1. SrPdAl₂ [#63]: r2SCAN optical dielectric constant (real part, 633 nm) -5.4, imaginary relative permittivity (2nk) at 633 nm 9.0
2. La₅RuIn [#123]: r2SCAN La 5d projected DOS at the Fermi level (states/eV per La atom) 1.02, La 4f projected DOS at the Fermi level (states/eV per La atom) 0.12, Ru 4d projected DOS at the Fermi level (states/eV per Ru atom) 0.39, In 5s projected DOS at the Fermi level (states/eV per In atom) 0.007, In 5p projected DOS at the Fermi level (states/eV per In atom) 0.26
3. Ca₄Au₃ [#166]: r2SCAN reflectivity (450 nm) 36 %, reflectivity (550 nm) 70 %, reflectivity (633 nm) 78 %, reflectivity (650 nm) 77 %
4. TiRhZn [#63]: r2SCAN heat of formation -0.6 eV per atom
5. SrCu₃Al₂ [#63]: r2SCAN width of the hyperbolic region 0.00 eV, average interband dielectric loss factor ε″ over the 800–2500 nm band 36
6. YUCl₆ [#148]: r2SCAN+U heat of formation -2.4 eV per atom
7. PbHfO₃ [#55]: r2SCAN shifted to the HSE06 gap long-wavelength limit of the optical refractive index n_∞ 2.31, high-frequency dielectric constant 5.32, n(589 nm) 2.38, birefringence Δn at long wavelengths 0.024, birefringence (λ = 589 nm) 0.028, reciprocal dispersive power 23
8. TiCoAl2 [P4/mmm]: r2SCAN atomic volume 14 Å³ per atom
9. Mg3Pd [Pmmn]: r2SCAN width of the hyperbolic region 0.00 eV, average interband dielectric loss factor ε″ over the 800–2500 nm band 39
10. CrHCl₄ [#15]: r2SCAN+U+rVV10 m_e* (DOS) 21 mₑ, effective DOS N_c (T = 300 K) 2.4e+21 per cm³, gap to the next-higher conduction band in the same spin channel 0.00 eV, m_h* 7.7 mₑ, intralayer hole effective mass 5.4 mₑ, m_dh* 12 mₑ
11. CaNi₂Ga₃ [#63]: r2SCAN average Ca Bader charge 1.37 e, average Ni Bader charge -0.50 e, average Ga Bader charge -0.12 e
12. C18H20CuN6O8 [P-1]: r2SCAN+rVV10 effective mass of electrons 18.00 mₑ
13. BaSr₂GeO [#123]: r2SCAN+rVV10 EFG tensor eigenvalue V_zz for O -2.19 ×10²¹ V/m², asymmetry parameter of the electric field gradient at O 0.00, O quadrupolar coupling constant C_Q (absolute value) 1.36 MHz, frequency of the uppermost O NQR line 0.407 MHz
14. ZrTiPdCu [#99]: r2SCAN modulus of rigidity 59.5 GPa, Young's modulus E 156 GPa, lateral contraction ratio ν 0.31, crystallographic density D_x 7.82 g/cm3, bulk modulus B 140 GPa, universal anisotropy index A^U 0.60
15. AuGaGe [#216]: r2SCAN calculated band-gap energy (incl. SOC) 0.00 eV
16. Sc₂Ni₂Sn [#65]: r2SCAN number of electrons in occupied 3d states per Sc atom 1.9, normalized first moment of the occupied Sc 3d projected density of states about E_F -2.19 eV, number of electrons in occupied 3d states per Ni atom 8.9, normalized first moment of the occupied Ni 3d projected density of states about E_F -2.03 eV, number of electrons in occupied 5s states per Sn atom 1.5, normalized first moment of the occupied Sn 5s projected density of states about E_F -7.82 eV